Simulation summary

Q: What does r²SCAN give for near-interfacial V_O defect with one H atom added, a-Al2O3 on a-SiO2 (z = 1.2 Å into amorphous Al2O3, with z = 0 at interface 2) (remark: one site in one model; a lower structure may be missing; not checked against measurements)?
A: The reaction energy of passivation with H2 as the atomic reservoir, EF at midgap of amorphous Al2O3 (negative if exothermic) is -0.64 eV.

Task: estimate the HSE06 result for In on Si's site with added H near the interface of pseudomorphic Si0.75Ge0.25 on Si(001) (d_int = 3.4 Å (in Si0.75Ge0.25, from interface #1)) (remark: one site in one model; not checked against measurements).
Answer: passivation reaction energy relative to H2 molecules, with the Fermi level at Si0.75Ge0.25 midgap (negative if exothermic) 0.54 eV

Task: estimate the HSE06 result for an interfacial As-vacancy–2H complex at the Al2O3/In0.5Ga0.5As(001) interface with As termination (1.1 Å deep in In0.5Ga0.5As, interface 1, top As-terminated In0.5Ga0.5As(001)/Al2O3 interface) (remark: one site in one model; not checked against measurements).
Answer: passivation reaction energy relative to H2 molecules, with the Fermi level at In0.5Ga0.5As midgap (negative if exothermic) -0.38 eV

Task: estimate the r²SCAN result for substitutional N on an O site with added H near the amorphous Al2O3/amorphous In3GaZn2O8 interface (z = 0.1 Å into amorphous In3GaZn2O8, with z = 0 at interface 1) (remark: one site in one model; includes a wider rearrangement of the stack; an unsure charge correction; its depth differs with its charge; the passivant doesn't stay bonded at the defect; not checked against measurements).
Answer: reaction energy of passivation with H2 as the atomic reservoir, EF at midgap of amorphous In3GaZn2O8 (negative if exothermic) -1.23 eV

Task: estimate the r²SCAN result for Si on Ga's site with added H near the interface of pseudomorphic Al0.25Ga0.75N on GaN(0001) (3.6 Å into the GaN from interface 1, the Ga face, (0001), of GaN against Al0.25Ga0.75N) (remark: one site in one model; the passivant doesn't stay bonded at the defect; not checked against measurements).
Answer: passivation reaction energy relative to H2 molecules, with the Fermi level at GaN midgap (negative if exothermic) 1.39 eV

Q: What does HSE06 give for near-interfacial V_O (H added) in HfO2/Si(001) (in amorphous HfO2, 1.1 Å from interface 1, where the upper (001) face of Si meets HfO2) (remark: one site in one model; not checked against measurements)?
A: The E(products) − E(reactants) for passivation by atom exchange with molecular H2, with εF at silicon midgap is -0.25 eV.

Q: What does HSE06 give for an O vacancy with added 2 H near the interface of Al2O3 on Al0.25Ga0.75N(0001) (0.8 Å into the amorphous Al2O3 from interface 1, the Ga face, (0001), of Al0.25Ga0.75N against Al2O3) (remark: one site in one model; a nearby site is lower; a lower state of another sort isn't counted; a lower structure may be missing; not checked against measurements)?
A: The passivation reaction energy relative to H2 molecules, with the Fermi level at Al0.25Ga0.75N midgap (negative if exothermic) is -0.21 eV.

Q: What does HISS give for an O vacancy decorated with 2 H atoms in the interfacial region of SiO2 on the polar faces of GaN (1.4 Å deep in a-SiO2 on N-face GaN (000-1), interface 2) (remark: one site in one model; includes a wider rearrangement of the stack; not checked against measurements)?
A: The passivation reaction energy relative to H2 molecules, with the Fermi level at GaN midgap (negative if exothermic) is -0.02 eV.